First-principles data

Compound, Symmetry, Method, Result
IrI2Br, C2/m, r²SCAN+rVV10, quadrupole coupling size (Br) 314 MHz; highest NQR line (Br) 160 MHz
La2Ru2B2C, C2/m, r²SCAN, field gradient Vzz (La) -9.04 ×10²¹ V/m²; field gradient's asymmetry (La) 0.18; quadrupole coupling size (La) 45.0 MHz; highest NQR line (La) 9.61 MHz; field gradient Vzz (Ru) 5.00 ×10²¹ V/m²; field gradient's asymmetry (Ru) 0.91
Dy5(BO3)2F9, C2/c, r²SCAN, "electrons per atom (filled shells, Dy 5d) 1.0; band centre from the valence band top (filled shells, Dy 5d) -3.45 eV; electrons per atom (filled shells, B 2p) 1.0; band centre from the valence band top (filled shells, B 2p) -4.18 eV; electrons per atom (filled shells, O 2p) 4.9; band centre from the valence band top (filled shells, O 2p) -2.26 eV"
Li3CuP3, C2/m, r²SCAN, "electrons per atom (filled shells, Cu 3d) 9.7; band centre from the Fermi level (filled shells, Cu 3d) -3.58 eV; electrons per atom (filled shells, P 3p) 4.1; band centre from the Fermi level (filled shells, P 3p) -3.84 eV"